Calculated properties

α-AlF₃(112̄0), reaction Al(hfac)* + 2 F* → Al vacancy + AlF2(hfac)(g) at a top Al atom (originally bonded to 5 F), 1.39 nm² cell; RPBE//r²SCAN+rVV10 (remark: not checked against measurements); desorption energy of the etch product 1.62 eV
YF3(010), reaction Y(CH3)3* → Y vacancy + Y(CH3)3(g) at a top Y atom (originally bonded to 8 F), 1.66 nm² cell; ωB97M-V//r²SCAN+rVV10 (remark: not checked against measurements); desorption energy of the etch product 5.17 eV
(101̄0)-oriented LaCl₃ surface, reaction LaI* + 2 Cl* → La vacancy + LaCl2I(g) at a top La atom (originally bonded to 8 Cl), 1.96 nm² cell; rev-vdW-DF2//r²SCAN+rVV10 (remark: not checked against measurements); desorption energy of the etch product 4.58 eV
δ-ZnCl₂(100) surface, reaction Zn(acac)2* → Zn vacancy + Zn(acac)2(g) at a top Zn atom (originally bonded to 4 Cl), 1.82 nm² cell; RPBE//r²SCAN+rVV10 (remark: not checked against measurements); desorption energy of the etch product -0.70 eV
(011̄2)-oriented InF₃ surface, reaction InI* + 2 F* → In vacancy + InF2I(g) at a top In atom (originally bonded to 6 F), 1.17 nm² cell; rev-vdW-DF2//r²SCAN+rVV10 (remark: not checked against measurements); desorption energy of the etch product 3.93 eV
F-terminated m-HfO₂(1̄11) (18.3 F nm⁻²), reaction HfCl* + 3 F* → Hf vacancy + HfF3Cl(g) at a top Hf atom (originally bonded to already come out onto the surface, 6.3 Å from its site, and has 6 F), in a rebuilt form of the surface, 1.31 nm² cell; r²SCAN+rVV10 (remark: not checked against measurements; the surface has many rebuilt forms, and lower ones may exist; the surface is metastable, as it has a lower form); desorption energy of the etch product 2.81 eV
(0001) surface of fluorinated α-Al₂O₃, 15.3 F atoms/nm², reaction Al(CH3CN)* + 3 F* → Al vacancy + AlF3(CH3CN)(g) at a top Al atom (originally bonded to 3 O and 3 F), 1.37 nm² cell; rev-vdW-DF2//r²SCAN+rVV10 (remark: not checked against measurements; a state may be metastable); desorption energy of the etch product 1.79 eV
fluorinated bixbyite Y2O3(111), with 3.1 F per nm², reaction YCl3* → Y vacancy + YCl3(g) at a top Y atom (originally bonded to 3 O and 3 F), 1.94 nm² cell; r²SCAN+rVV10 (remark: not checked against measurements; a state may be metastable); desorption energy of the etch product 8.69 eV
fluorinated w-ZnO(101̄0) (11.9 F/nm²), reaction Zn(CH3)* + F* → Zn vacancy + ZnF(CH3)(g) at a top Zn atom (originally bonded to 4 F and 1 O), 1.34 nm² cell; ωB97M-V//r²SCAN+rVV10 (remark: not checked against measurements; the surface is metastable, as it has a lower form); desorption energy of the etch product 1.81 eV
GaF₃(011̄2) surface at its five-coordinated site, reaction Ga(NH3)* + 3 F* → Ga vacancy + GaF3(NH3)(g) at a top Ga atom (originally bonded to 5 F), 2.01 nm² cell; rev-vdW-DF2//r²SCAN+rVV10 (remark: not checked against measurements); desorption energy of the etch product 4.49 eV
(101̄4)-oriented CoCl₂ surface, reaction Co(NH3)* + 2 Cl* → Co vacancy + CoCl2(NH3)(g) at a top Co atom (originally bonded to 5 Cl), 1.49 nm² cell; HSE06-D3(BJ)//r²SCAN+rVV10 (remark: not checked against measurements); desorption energy of the etch product 2.90 eV
unpassivated MgO(100) surface, reaction Mg(hfac)2* + 2 H* (on O) → Mg vacancy holding 2 H + Mg(hfac)2(g) at a top Mg atom (originally bonded to 5 O), 1.41 nm² cell; RPBE//r²SCAN+rVV10 (remark: not checked against measurements; a state may be metastable; crowded by its periodic images); desorption energy of the etch product 0.34 eV
bare monoclinic HfO2(-111), reaction Hf(tfac)4* + 4 H* (on O) → Hf vacancy holding 4 H + Hf(tfac)4(g) (tfac = trifluoroacetylacetonate) at a top Hf atom (originally bonded to 6 O), 1.31 nm² cell; rev-vdW-DF2//r²SCAN+rVV10 (remark: not checked against measurements; a state may be metastable; crowded by its periodic images); desorption energy of the etch product 3.65 eV
β-Ga₂O₃(010) slab with a fluorinated surface holding 11.6 F per nm², reaction Ga(CH3COO)* + 2 F* → Ga vacancy + GaF2(CH3COO)(g) at a top Ga atom (originally bonded to 3 F and 2 O), 1.37 nm² cell; HSE06-D3(BJ)//r²SCAN+rVV10 (remark: not checked against measurements; the surface is metastable, as it has a lower form); desorption energy of the etch product 4.96 eV
(101̄4)-oriented MgCl₂ surface, reaction Mg(CH3)2* → Mg vacancy + Mg(CH3)2(g) at a top Mg atom (originally bonded to 5 Cl), 1.56 nm² cell; r²SCAN+rVV10 (remark: not checked against measurements); desorption energy of the etch product 2.34 eV
fluorinated anatase TiO₂(101) carrying 10.3 F/nm², reaction Ti(CH3)4* → Ti vacancy + Ti(CH3)4(g) at a top Ti atom (originally bonded to 4 O and 2 F), 1.16 nm² cell; rev-vdW-DF2//r²SCAN+rVV10 (remark: not checked against measurements; a state may be metastable); desorption energy of the etch product 1.60 eV